DFT results

Crystal	Symmetry	System	Functional	Nickel vacancy energy E_vac with the random-phase approximation (RPA) correction [eV]
NiO	Fm-3m	neutral Ni vacancy	r²SCAN+U with the RPA's correction	3.31